{"compound": "tetragonal Pd3NiS4", "space_group": "P42/m", "method": "r2SCAN", "net magnetic moment [μB per atom]": 0.00}
{"compound": "rhombohedral Rh5Mn2LiSb2", "space_group": "R3m", "method": "r2SCAN", "density [g/cm³]": 9.78, "cohesive energy [eV/atom]": 4.54, "states at Fermi level [per eV per atom]": 0.36}
{"compound": "YRh2B", "space_group": "Pnma", "method": "r2SCAN", "volume [Å³ per atom]": 14.5}
{"compound": "Mn3VF8", "space_group": "P-31m", "method": "r2SCAN+U", "largest atomic moment [μB]": 4.29, "magnetisation [T]": 0.66, "lead of parallel spins over the best other order [meV per magnetic atom]": -11}
{"compound": "monoclinic ScCsH2As2O8", "space_group": "P21/c", "method": "r2SCAN+rVV10", "net magnetic moment [μB per atom]": 0.00}
{"compound": "LiLaOSe", "space_group": "P4/nmm", "method": "r2SCANh", "formation energy [eV per atom]": -2.73}
{"compound": "trigonal GaMnNa3O3F2", "space_group": "P3m1", "method": "r2SCAN+U", "magnetisation with spins free to turn [T]": 0.00, "net moment per magnetic atom with spins free to turn [μB]": 0.00}
{"compound": "trigonal Ag4Y5KO10", "space_group": "P-3m1", "method": "r2SCAN", "volume [Å³ per atom]": 16.4}